Computed values

Crystal & Symmetry & System & Functional & Integrated spin density summed over all Al sites [electrons] & Integrated spin density summed over all Hf sites [electrons] & Integrated spin density summed over all O sites [electrons] \\
\hline
alpha-Al2O3 & R-3c & Hf on Al's site next to a vacancy of O, charge 0, spin 1/2, about C1 symmetry & DD-PBE0 on HSE06 geometries & 0.23 & 0.53 & 0.23 \\